First-principles data

When Au2Mg2Sb (space group P4/mbm, tetragonal) is calculated with r2SCAN, the computed band gap in the presence of spin-orbit coupling is 0.00 eV.

We ran r2SCAN+rVV10 on ordered HgTe0.5S0.5 (space group R3m, rhombohedral) and found that its computed band gap in the presence of spin-orbit coupling is 0.00 eV.

When SnGa4Zn3Ca2 (space group P-4m2, tetragonal) is calculated with r2SCAN, the computed band gap in the presence of spin-orbit coupling is 0.00 eV.

We ran HSE06 on AuAg2SbTe4 (space group P2/m, monoclinic) and found that its computed band gap in the presence of spin-orbit coupling is 0.00 eV.

We ran r2SCAN on ScTiIr (space group P-62m) and found that its computed band gap in the presence of spin-orbit coupling is 0.00 eV.

We ran r2SCAN on Sc3SbSe2 (space group C2/c, monoclinic) and found that its computed band gap in the presence of spin-orbit coupling is 0.00 eV.

We ran r2SCAN on ordered Ta0.5Nb0.5Zn (space group P4/mmm, tetragonal) and found that its computed band gap in the presence of spin-orbit coupling is 0.00 eV.

When NdAuSn (space group P63mc) is calculated with r2SCAN (remark: 4f levels left out), the computed band gap in the presence of spin-orbit coupling is 0.00 eV.